| crystal | symmetry | system | functional | remark | result | measured |
|---|---|---|---|---|---|---|
| orthorhombic Sr2CaP4(010) slab | Fdd2 | d_slab = 12.8 Å | LDA | doubtful: it includes the strain energy of another functional's geometry | surface formation energy 0.69 J/m^2 | - |
| tetragonal TiBi4(100) slab | P4/mcc | d_slab = 13.9 Å | vdW-DF | doubtful: it includes the strain energy of another functional's geometry | surface formation energy 0.22 J/m^2 | - |
| tetragonal La2Ag3GaAl4 | P-4m2 | - | r²SCAN | - | DOS near E_F (about ±0.4 eV) 0.435 states/eV per atom | - |
| monoclinic HfTiSe3Te | Pm | nanosheet, 1-layer slab | r²SCAN | doubtful | work function Φ 5.12 eV | - |
| monoclinic MgGe2O5 | C2/c | aluminum dopant on a germanium site (AlGe) (4-fold site), substitution level 1/8 | r²SCAN | - | cell parameter a 7.144 angstrom; lattice constant b 8.174 angstrom; unit-cell parameter c 7.018 angstrom; average bond length at the dopant site (4 nearest neighbors) 1.762 angstrom; change in average atomic volume -0.188 % | - |
| Ge2Mg2Se3Te | Cm | - | PBEsol | - | m_h* (harmonic average over directions) 0.239 mₑ; median photon energy hν for optical transitions 2.450 eV | - |
| cubic Cs2TaBr6 | Fm-3m | neutral tantalum vacancy (VTa), periodic cell with 36 atoms | r2SCAN+SOC | - | DOS near E_F (about ±0.4 eV) 0.495 states/eV per atom | - |
| orthorhombic GaAlNP(110) slab | Pmc2_1 | d_slab = 15.2 Å | HSE06 | - | valence band maximum below the vacuum level 5.66 eV | - |
| NbIr | P4/mmm | Y substituting for Nb, 1 in 16 | vdW-DF3-opt1 | - | DOS near E_F (about ±0.4 eV) 0.832 states/eV per atom | - |
| Sc4Se3S | Cmmm | neutral Se vacancy (site 2 of 2), 32-atom cell, from the pure elements | HSE06 | doubtful: it includes the strain energy of another functional's geometry | E_form 4.00 eV | - |
| tetragonal Rh2Pt(101) slab | I4/mmm | d_slab = 10.5 Å | PBEsol | - | work function Φ 4.96 eV | - |
| monoclinic As | P2_1/c | - | rVV10 | - | Hill-averaged shear modulus G_H 13.60 GPa; Young's modulus (Voigt–Reuss–Hill average) 35.58 GPa; Poisson's ratio (Voigt–Reuss–Hill average) 0.308 | As (R-3m): Young's modulus = 75.8 GPa |
| monoclinic ZrPtSe4 | C2/m | iodine dopant on a selenium site (ISe) (next to 3 Pt), substitution level 1/24 | PET-MAD-S 1.6+D3(BJ) (machine-learned potential) | - | ΔE_sub 0.47 eV | - |
| Hg3ZnSe4 | I-42m | (100) surface, 9.0 Å film | PBEsol | - | surface formation energy 0.47 J/m^2 | - |
| rhombohedral Co3PtPd | R3m | - | r²SCAN | - | C13 127.8 GPa; C33 378.6 GPa; C44 68.99 GPa; maximum site-projected spin moment 2.108 μB; Poisson's ratio (Voigt–Reuss–Hill average) 0.315; aggregate compressional wave velocity V_P 5.229 km/s | - |
| Ca2B2SiO7 | P-421m | (100) surface, 7.1 Å film | HSE06 | - | valence band maximum below the vacuum level 6.91 eV | - |